Calculated properties

According to PBEsol, Fe3Ni2 [C2/m] has a lattice parameter a of 11.48 angstrom, a unit-cell edge length b of 3.974 angstrom, a unit cell dimension c of 2.422 angstrom, a density of 8.680 g/cm³, a mean nearest-neighbour distance of 2.399 angstrom and a conventional unit-cell parameter β of 99.39 °.
According to PBEsol, Zn3MgHg2Se6 [P1] has a calculated bandgap of 0.48 eV.
According to optB86b-vdW, WTaN2 [Pmm2] has a density of states within about 0.4 eV of the Fermi energy of 0.397 states/eV per atom.
According to optB86b-vdW, the (10-10) surface of wurtzite ZnS [P63mc] (13.1 Å film) (remark: doubtful: it includes the strain energy of another functional's geometry) has a surface energy σ of 0.60 J m-2.
According to PBEsol, RbSn3 [P63/mmc] has a calculated bandgap of 0.00 eV.
According to PBE+D3(BJ), the point defect Bi_{W} in MoWS3Se [P3m1] (1 out of 4) has a substitutional energy of 5.76 eV.
According to PBE, ScBiSb2Se3Te3 [Pm] (remark: doubtful) has a me* of 0.40 m₀.
According to PBE, Ga2AlInP4 [Cm] has a calculated bandgap of 1.23 eV.